Simulation summary

Task: estimate the r2SCAN+rVV10 result for the (11-2) Ag2CdSnSe3S surface (Cm).
Answer: E_surf 0.48 J/m²

Task: estimate the HSE06 hybrid DFT result for the nickel indium vanadium oxide NiIn7V8O32 (C2/m).
Answer: formation enthalpy -2.07 eV atom⁻¹

Task: estimate the r2SCAN meta-GGA result for intermetallic Sm2Pd5Cu5 (Pmmm).
Answer: formation enthalpy -0.50 eV atom⁻¹

Task: estimate the r2SCAN meta-GGA result for Sc5SbTe5 (Cm).
Answer: ρ_calc 5.32 g/cm3, signed distance to the hull of all other phases (positive above) 4 meV atom⁻¹, cohesive energy E_c 4.48 eV atom⁻¹ and N(E_F) 0.46 per eV per atom